formula & system & method & remark & energy barrier for the surface reaction from the adsorbed initial state [eV] \\
\hline
the reaction Rh(Me-amd)(CO)2* → Rh(CH3NC(CH3)NCH2)(CO)2* + H* on Rh(111) & Me-amd: N,N'-dimethylacetamidinate & RPBE//rev-vdW-DF2 & a ligand is bound by another atom than usual & 0.42 \\
reaction Ir(C2H4)(Cp)* → Ir(C2H4)* + (Cp)* on Ir(111) & - & r²SCAN+rVV10//rev-vdW-DF2 & the same calculation in rev-vdW-DF2 missed its lab check; an adsorbate's ring lies on the surface, and has nearly left its metal & 0.38 \\
dissociation of adsorbed SiH(CH$_3$)$_3$ into adsorbed Si(CH$_3$)$_3$ and H on (CH$_3$)$_3$CN-precovered Mo(110) (2.9 (CH$_3$)$_3$CN per nm²) & periodic surface cell of 1.75 square nanometres & RPBE//rev-vdW-DF2 & the saddle is mainly another motion than the bond's breaking; the reactant is unbound in this method, so this means little & 1.84 \\
*CH$_3$NC(CH$_3$)NCH → *CH$_2$NC(CH$_3$)NCH + *H on the Al/Ru-terminated RuAl(110) facet & - & r²SCAN+rVV10//rev-vdW-DF2 & the same calculation in rev-vdW-DF2 missed its lab check; the slab's lower magnetic state isn't used & 0.66 \\